Computed values

Q: What does r2SCAN+rVV10 give for the (11-2) surface of monoclinic Cs3P2 (space group C2/c) (remark: perhaps lowered by a distortion)?
A: The surface energy γ is 0.32 J m⁻².

Task: estimate the r2SCAN meta-GGA result for the (100) surface of tetragonal NiPt4 (space group I4/m).
Answer: surface energy γ 1.96 J m⁻²

Task: estimate the r2SCAN+D4 result for the (001) surface of triclinic Te3SeO8 (space group P-1).
Answer: surface energy γ 0.20 J m⁻²

Q: What does r2SCAN+D4 give for the (120) surface of triclinic Ag3CuTa8F48 (space group P-1)?
A: The surface energy γ is 0.17 J m⁻².

Q: What does r2SCAN+rVV10 give for the (100) surface of rock-salt lutetium monotelluride (space group Fm-3m)?
A: The surface energy γ is 0.39 J m⁻².

Q: What does r2SCAN meta-GGA give for the (001) surface of monoclinic Ba4Sn11NbO16 (space group Pm)?
A: The surface energy γ is 0.35 J m⁻².

Q: What does r2SCAN meta-GGA give for the (001) surface of orthorhombic U4Ni2C5 (space group Pmmm)?
A: The surface energy γ is 1.45 J m⁻².

Task: estimate the r2SCAN+U result for the (10-1) surface of monoclinic CaMn3(P2O7)2 (space group P21/c).
Answer: surface energy γ 0.80 J m⁻²

Q: What does r2SCAN meta-GGA give for the (20-21) surface of W2Ni3Si (space group P63/mmc)?
A: The surface energy γ is 3.03 J m⁻².

Task: estimate the r2SCAN meta-GGA result for the (01-18) surface of rhombohedral ZnAlPSe (space group R3m).
Answer: surface energy γ 0.73 J m⁻²

Task: estimate the r2SCAN+rVV10 result for the (001) surface of CoSbS (space group Pbca) (no spin).
Answer: surface energy γ 1.04 J m⁻²

Q: What does r2SCAN meta-GGA give for the (211) surface of tetragonal strontium gallium tantalate (Sr2GaTaO6) (space group I4/m)?
A: The surface energy γ is 1.42 J m⁻².

Task: estimate the r2SCAN meta-GGA result for the (20-21) surface of hexagonal YZn3P3 (space group P63/mmc) (remark: may be polar).
Answer: surface energy γ 0.84 J m⁻²

Q: What does r2SCAN+rVV10 give for the (11-20) surface of SrCoOSe (space group P63mc)?
A: The surface energy γ is 0.91 J m⁻².

Task: estimate the r2SCAN meta-GGA result for the (112) surface of Mn3Co4Al (space group I4/mmm).
Answer: surface energy γ 2.32 J m⁻²

Q: What does r2SCAN meta-GGA give for the (20-1) surface of monoclinic AgAuTe (space group C2/m)?
A: The surface energy γ is 0.33 J m⁻².

Q: What does r2SCAN meta-GGA give for the (001) surface of orthorhombic Tm3Ir2Si3 (space group Cmcm)?
A: The surface energy γ is 1.47 J m⁻².

Q: What does r2SCAN meta-GGA give for the (10-2) surface of triclinic Zn12HfGe5O24 (space group P1)?
A: The surface energy γ is 1.12 J m⁻².

Q: What does r2SCAN meta-GGA give for the (100) surface of monoclinic SnW2O8 (space group P2/c)?
A: The surface energy γ is 0.45 J m⁻².

Task: estimate the r2SCAN meta-GGA result for the (010) surface of PbZrO3 (space group Amm2).
Answer: surface energy γ 1.16 J m⁻²

Q: What does r2SCAN meta-GGA give for the (10-11) surface of trigonal LaGaTeO6 (space group P-31c) (remark: may be polar)?
A: The surface energy γ is 1.25 J m⁻².

Q: What does r2SCAN meta-GGA give for the (10-14) surface of SnNb(PO4)3 (space group R3c) (remark: may be polar)?
A: The surface energy γ is 1.33 J m⁻².

Task: estimate the r2SCAN meta-GGA result for the (111) surface of monoclinic Ba3RuO6 (space group P21/c).
Answer: surface energy γ 0.49 J m⁻²

Task: estimate the r2SCAN meta-GGA result for the (210) surface of MgAlSi (space group Pnma).
Answer: surface energy γ 0.70 J m⁻²